Computed values

Formula; Case; Theory; Remark; Indium-115 quadrupolar coupling C_Q [MHz]; Asymmetry parameter η of the electric field gradient tensor
low-density non-crystalline InGaZnO4 (mass density 5.53 g/cm³); "In atom (neighbours O at 2.12, 2.17, 2.19, 2.24, 2.24 and 2.25 Å; nearest metal In at 3.19 Å; 2.73 Å from the defect) at interstitial H (charge +1; as a hydroxyl; nearest metals In at 2.7 Å, In at 2.7 Å, Ga at 2.9 Å, In at 3.6 Å and Ga at 4.0 Å)"; DFT-r2SCAN; "such values missed their lab check, which had only other elements; a learned potential made the glass; the sign means little, as η is near 1"; -163; 0.92